Task: estimate the PBEsol result for Nb5Co5RuPt [Imm2] (remark: doubtful: the cell and its end members may not have kept one structure).
Answer: formation energy referenced to the Immm phases of Nb5Ru6Pt and Nb5Co6Pt 13.13 meV atom⁻¹